Calculated properties

We ran r²SCAN+rVV10 on CaBiO2Br (space group I4mm) and found that its magnetic moment is 0.00 Bohr magnetons per atom.